DFT results

Within HSE06, Nb2MnIn (P4/mmm) (remark: doubtful: it includes the strain energy of another functional's geometry) is found to have a formation energy per atom of 0.34 eV atom⁻¹.
CoPdAu$_2$In intermetallic (P3m1) (-1% uniaxial strain along [0001]) was studied in PBEsol, where its atomic volume equals 17.5 Å^3/atom.